* amorphous HfO2 with 6.7 OH/nm², reaction O-[C4H12NSi]* + HfCp2Cl2 → O-Hf(C5H5)2Cl* + [C4H12NSi]Cl (HfCp2Cl2 = dichlorobis(cyclopentadienyl)hafnium) at a full inhibitor layer of bis(dimethylamino)dimethylsilane (bound by SiMe2(NMe2)2 + H* → SiC4H12N* + C2H7N; 1.7 per nm²), 1.19 nm² slab cell, gas phase at 10 Pa: transition-state theory on r2SCAN+rVV10 (remark: not checked against measurements; from a constrained structure, not a true saddle; one patch of a glass that a learned potential made; the final products' energy is unknown; with estimated vibrations) log10(r_net / s⁻¹) per site at 150 °C, competing reactions neglected -38.5, log10(r_net / s⁻¹) per site at 250 °C, competing reactions neglected -31.2, log10(r_net / s⁻¹) per site at 350 °C, competing reactions neglected -26.2
* reaction CH3C(O)OOH + Si(GeH3)2(OSiH3)2 → CH3COOH + Si(GeH3)(OGeH3)(OSiH3)2 in aqueous solution, 1 M undissociated species in pure water, implicit solvent only: ωB97M-V/SMD//B3LYP-D4 (remark: checked against only a few measurements) Gibbs free energy change for the reaction at 25 °C -476.6 kJ mol⁻¹, ΔrE (electronic) -484.9 kJ mol⁻¹
* additional barium atom in the amorphous Si3N4 matrix, charge state 0, averaged over cells: r²SCAN (remark: a learned potential made the glass; the guest binds to a flaw of the glass in some cells) q_Bader(Ba) at the starting point of migration 1.50 e, total spin moment at the initial state (IS) of the hop 0 μ_B, dNN(Ba) in the initial state of migration 2.56 Å, strain energy of the glass in the initial state of migration 4.98 eV
* amorphous SiO2 with a surface OH density of 4.1 nm⁻², etch step (*O)3Si(OH) + HCOOH(g) → (*O)2Si(OCHO)(OH) + *OH (HCOOH breaking the Si-O back bond), at the Si atom initially coordinated to four O atoms at 1.59, 1.62, 1.64 and 1.65 Å, breaking the 1.62 Å bond, 1.45 nm² supercell: r2SCAN+rVV10 (remark: one patch of a glass that a learned potential made; one site of one small amorphous model; the saddle may be that of another motion; the surface is metastable, as it has a lower form) Δμz per cell (TS − initial surface, z pointing out of the surface) 0.20 e Å
* bare (0001)-oriented α-Al2O3 substrate, ordered monolayer of the phosphonic acid C12H11O3P (R-PO(OH)2 → RPO3H* + H*, R = biphenyl-4-yl, H* on a surface anion), molecular coverage 5.11 nm⁻², 2 per periodic cell: r2SCAN+rVV10 on rev-vdW-DF2 geometries (remark: not checked against measurements; protons moved, so the layer isn't quite the equation's product; includes a rearrangement of the surface) energy of reaction per attached molecule starting from the unfunctionalised substrate and the gas (negative if downhill) -4.36 eV
* zinc-blende gallium monoarsenide, interstitial tungsten atom, lowest-energy configuration for each charge state: r²SCAN (+2/+1) CTL above the VBM 0.25 eV, d(ET − EV)/dp, +2/+1 level -21 meV/GPa, rate of change with pressure of EC − ET for the (+2/+1) level 132 meV/GPa
* reaction HCl* → Cl* + H* on Ni/Si-terminated NiSi(111) precovered with 3.5 Cl per nm², surface cell area 1.16 nm²: harmonic transition-state theory on optB88-vdW//rev-vdW-DF2 (remark: the same calculation in rev-vdW-DF2 missed its lab check on clean surfaces' barriers; the layer rearranges into a higher form than its reference, and a lower one may exist) base-10 logarithm of the per-site reverse rate constant in s⁻¹ at 300 °C and unit coverages 3.1
* bare ruthenium(0001), (2,4-dimethylpentadienyl)(ethylcyclopentadienyl)ruthenium adsorbed on a full inhibitor layer of butylphosphonic acid (bound by BuPO3H2 → PC4H10O3* + ½ H2; 5.7 per nm²), 1.57 nm² supercell: r2SCAN+rVV10 (remark: not checked against measurements; the reference layer relaxed to a lower form) adsorption energy for molecular (undissociated) adsorption, negative if favorable -0.60 eV
* an O vacancy with added F near the interface of amorphous HfO2 on monolayer WSe2, 2.0 Å into the amorphous HfO2 from interface 1: HISS (remark: one site in one model; the defect moves or rebonds away from this site; includes a wider rearrangement of the stack; a lower structure may be missing; not checked against measurements) binding energy (positive if bound) relative to a free F atom (Fermi level at the VBM of monolayer WSe2) 5.42 eV, binding energy (positive if bound) relative to a free F atom (Fermi level at mid-gap of monolayer WSe2) 6.32 eV, binding energy (positive if bound) relative to a free F atom (Fermi level at the CBM of monolayer WSe2) 7.23 eV
* Langmuir–Hinshelwood step MoOCl4* + H* → MoOCl3* + HCl* on the Si-terminated (10-11) plane of hexagonal-phase MoSi2: harmonic transition-state theory on RPBE//rev-vdW-DF2 (remark: only an estimate, as no saddle converged) log10 of the forward rate constant in s⁻¹ at 200 °C, per site at unit coverages -2.5, log10 of the forward rate constant in s⁻¹ at 300 °C, per site at unit coverages 0.3, log10 of the forward rate constant in s⁻¹ at 400 °C, per site at unit coverages 2.3, base-10 logarithm of the per-site reverse rate constant in s⁻¹ at 300 °C and unit coverages 1.8
* O vacancy in a-InGaZnO4 (quench rate 3 K/ps), structure 5, 168 atoms per cell: HSE06 + transition-state theory with r2SCAN prefactors (remark: a learned potential made the glass; not checked against measurements) base-10 logarithm of the defect diffusivity in cm²/s at 100 °C in the +2 charge state -23.4, base-10 logarithm of the defect diffusivity in cm²/s at 200 °C in the +2 charge state -18.6, base-10 logarithm of the defect diffusivity in cm²/s at 300 °C in the +2 charge state -15.5, base-10 logarithm of the defect diffusivity in cm²/s at 400 °C in the +2 charge state -13.4
* trimethylgallium adsorbed on an adsorbate-free Mo(110) surface, coverage 0.89 per nm², reacted: split into GaCH3 (on Mo) and 2 × CH3 (on Mo), 2 Ga-C bonds opened: rev-vdW-DF2 (remark: the same calculation in r2SCAN+rVV10 missed its lab check; other products may be lower) reactive chemisorption energy, gas-phase reference (negative = exothermic) -3.49 eV
* GeF3-OSiH3 + OH⁻ reaction (aqueous, Ge-O cleavage, SiGe oxide cluster model), 3 extra explicit H2O, [etchant] = 1 M, associative pathway: ωB97M-V/C-PCM//B3LYP-D4 (remark: this method missed its lab check; the change with temperature is unreliable; rough, as its top isn't a saddle) lg(k/s⁻¹) per bond from Eyring theory at 80 °C and c(etchant) = 1 mol/L 4.7
* bare tungsten(110), reaction HfCpCl3 → Hf(C5H5)Cl2* + Cl* (HfCpCl3 = trichloro(cyclopentadienyl)hafnium) at a full inhibitor layer of acetic acid (bound by AcOH → C2H3O2* + ½ H2; 7.4 per nm²), 1.48 nm² slab cell, gas phase at 10 Pa: transition-state theory on r2SCAN+rVV10 (remark: not checked against measurements; the inhibitors move aside, over an unknown barrier; the product can fall back, so it assumes a further step that takes 1 s; with estimated vibrations) log10(r_net / s⁻¹) per site at 150 °C, competing reactions neglected -28.5, log10(r_net / s⁻¹) per site at 250 °C, competing reactions neglected -25.9, log10(r_net / s⁻¹) per site at 350 °C, competing reactions neglected -24.1
* N vacancy near the interface of Si3N4 deposited on the polar faces of GaN, 6.0 Å deep in GaN from interface 2, the N-polar (000-1) face of GaN in contact with Si3N4, 4-fold Ga coordinated: HSE (remark: one site in one model) integrated spin density in charge state +3 0.00 μ_B, d(Ga–Ga), shortest across the vacancy in the +3 charge state 3.81 Å
* 2H-tungsten(IV) sulfide [P6_3/mmc, no. 194], chlorine on the sulfur site: DD-RSH-CAM (remark: this method missed its lab check) most positive stable charge state 1 e